DFT results

## MgZn2O3 (space group Cmc21), Cmc21 chemical order, 56% hetero-pairs
GGA-PBEsol results
remark: doubtful: it includes the strain energy of another functional's geometry
configurational energy relative to the ordered Cmc21 structure containing 33% unlike pairs: -2.668 meV per atom